DFT results

Beryllium at the carbon position in 4H-carborundum [P63mc] (4H polytype, charge +1, spin 3/2, on the quasi-cubic site of C, about C3v symmetry, nucleus: Si with 3 C at 1.87 Å and 1 Be at 2.10 Å, 2.1 Å from the atom with the most spin, mean of 3 alike) was studied in PBEsol on HSE06 geometries (remark: this charge is never the stable one; the isotropic part lacks core polarization), where its ²⁹Si isotropic hyperfine coupling constant equals -28.6 MHz and its anisotropic part b of the silicon-29 hyperfine interaction (where A∥ = a + 2b) equals -11.1 MHz.
The complex formed by a lattice vacancy and the lithium interstitial in elemental silicon (charge +1, spin 1, about C3v symmetry, nucleus: Si with 3 Si at 2.32 to 2.35 Å and 1 Li at 2.48 Å, with the most spin, mean of 3 alike) was studied in DD-PBE0 on HSE06 geometries (remark: the isotropic part lacks core polarization), where its ²⁹Si isotropic hyperfine coupling constant equals -36.1 MHz and its anisotropic part b of the silicon-29 hyperfine interaction (where A∥ = a + 2b) equals -20.6 MHz.